{"formula": "vanadium oxydibromide", "sg": "No. 71", "case": "ferromagnetic", "xc": "MVS", "magnetic moment [Bohr magnetons per atom]": 0.2}
{"formula": "Fe₂AsTe", "sg": "No. 194", "xc": "DFT-r2SCAN", "remark": "doubtful: it relaxed to a cell whose proportions differ from the given one's by over 8%", "magnetic moment [Bohr magnetons per atom]": 1.6}
{"formula": "WCo₄Al", "sg": "No. 216", "xc": "DFT-PBEsol", "remark": "doubtful", "magnetic moment [Bohr magnetons per atom]": 0.2}
{"formula": "Pt2NiCo3", "sg": "C2/m", "xc": "TASK", "magnetic moment [Bohr magnetons per atom]": 1.2}
{"formula": "MnFe₄Pt₃", "sg": "No. 25", "case": "in the unit cell of MnFe₄Ni₃", "xc": "DFT-HSE06", "remark": "doubtful: it relaxed to a cell whose proportions differ from the given one's by over 8%", "magnetic moment [Bohr magnetons per atom]": 2.2}
{"formula": "NiAl₂S₄", "sg": "No. 12", "xc": "DFT-HSE06", "magnetic moment [Bohr magnetons per atom]": 0.0}
{"formula": "CdMoF6", "sg": "R-3", "case": "-1.6% biaxial strain in the (0001) plane", "xc": "DFT-PBEsol", "magnetic moment [Bohr magnetons per atom]": 0.2}
{"formula": "MnVO₄", "sg": "No. 65", "xc": "rSCAN", "remark": "doubtful", "magnetic moment [Bohr magnetons per atom]": 0.7}